vanadium–vacancy pair, with V substituting for Mo and the vacancy on the S sublattice, in free-standing single-layer 2H-MoS2; r2SCAN+rVV10 (remark: such values missed their lab check); E(+/0) - E_VBM: -0.20 eV; donor ionization energy (+/0): 1.96 eV; CTL (+1/0) w.r.t. vacuum: -6.36 eV; acceptor ionization energy (0/-): 0.81 eV; E_CBM - E(0/-): 0.96 eV; CTL (0/-1) w.r.t. vacuum: -5.35 eV
the reaction NH3* + F* → NH2* + HF* on Al/Ir-terminated IrAl(110); harmonic transition-state theory on rev-vdW-DF2 (remark: this method missed its lab check on barriers; a lower minimum lies just before the saddle); log10(kf/s⁻¹) at 200 °C, per site at unit coverages: 1.3; log10(kf/s⁻¹) at 300 °C, per site at unit coverages: 3.1; log10(kf/s⁻¹) at 400 °C, per site at unit coverages: 4.3
bare amorphous HfO2, reaction Hf(acnac)* + Hacnac(g) → Hf(acnac)2* + H* (on O) (acnac = 4-iminopent-2-en-2-olate) at a top Hf atom (originally bonded to 5 O), 1.19 nm² cell; HSE06-D3(BJ)//r2SCAN+rVV10 (remark: not checked against measurements; a state may be metastable; one patch of a glass that a learned potential made); reaction energy for uptake of the ligand: -0.88 eV
amorphous InGaZnO4 of low density (4.75 g/cm³), Ga atom (bonded to 4 O at 1.81 to 1.89 Å) (the 4th highest in coupling of 4 such), defect-free, quenched sample 8; HSE06 on r2SCAN geometries (remark: such values missed their lab check; a learned potential made the glass); NQCC C_Q for Ga-71: -14.5 MHz
Ti(OMe)4 adsorbed on hydroxylated monoclinic ZrO2(-111), with 4.5 bridging OH per nm², intact molecule, surface coverage 0.75 nm^-2; r2SCAN+rVV10 (remark: a bond of the surface opens); E_def(surface): 1.23 eV; E_def(adsorbate): 1.97 eV; interaction energy of the deformed adsorbate and surface: -6.77 eV; ΔEc,nl on adsorption (nonlocal dispersion term): -0.71 eV
zinc telluride (F-43m), sodium interstitial; HSE (remark: a lower state may be missing; this method missed its lab check); most positive stable charge state: 1 e; lowest stable net charge: 0.00 e
bare α-Al2O3(0001), surface Al atom (bonded to 3 O, and to N of the adsorbate; 0.3 Å above the adsorbate-free surface's top heavy atom; one of 2 alike) beside intact adsorbed ZrCp(NMe2)3, coverage 0.73 per nm²; r2SCAN+rVV10 (remark: partly dissociated, with a bond stretched by over 18%; at best metastable, as a reacted form is lower); length of the shortest aluminum–oxygen bond: 1.69 angstrom; maximum bond distance r_max(Al–O): 1.79 angstrom; d(Al–N_ads): 1.91 angstrom
low quartz (silica), fluorine interstitial, charge -1, C1 symmetry, atom: the defect's F, with 1 Si as neighbours; PBEsol at r2SCAN's lattice; largest wavenumber from the one-atom partial Hessian (rest of the lattice frozen): 525 1/cm
tungsten occupying an interior nitrogen site in suspended monolayer WSi2N4; HSE (remark: such values missed their lab check); E(+/0) - E_VBM: 0.39 eV; donor ionization energy (+/0): 2.25 eV; CTL (+1/0) w.r.t. vacuum: -5.09 eV; acceptor ionization energy (0/-): 1.87 eV; E_CBM - E(0/-): 0.77 eV; CTL (0/-1) w.r.t. vacuum: -3.61 eV
the gas-phase dissociative ionization e⁻ + MoO2Cl(NMe2) → MoOCl(NMe2) + O⁺ + 2 e⁻; r2SCAN-D4//ωB97X-D3(BJ) (remark: not checked against measurements; a ground state's spin is unsure); thermochemical reaction threshold ΔE(0 K): 20.53 eV
isolated neutral Mo–Os atom pair, lowest state found, impact parameter b = 0, vs. Ecm; scalar-relativistic LDA (remark: not checked against measurements; lacks spin-orbit coupling, which matters here); distance of closest approach r0 at E = 1 eV: 1.611 angstrom; distance of closest approach r0 at E = 3 eV: 1.575 angstrom; distance of closest approach r0 at E = 10 eV: 1.490 angstrom; distance of closest approach r0 at E = 30 eV: 1.354 angstrom; distance of closest approach r0 at E = 100 eV: 1.151 angstrom
aqueous conversion of [In(C6H4O2)2(H2O)2]⁻ (octahedral, singlet, ligand bound by 4 phenolic O) to [In(C6H4O2)(C6H5O2)(OH)(H2O)2]⁻ (octahedral, singlet, ligand bound by 3 phenolic O, protonated at phenolic O), balanced by liquid water; ligand, in any protonation state: catecholate; ωB97M-V/SMD//B3LYP-D4 with 12 explicit outer waters and a learned potential's vibrations (remark: not checked against measurements; unsure by about 10 kJ/mol); standard ΔG at 25 °C: 25.0 kJ/mol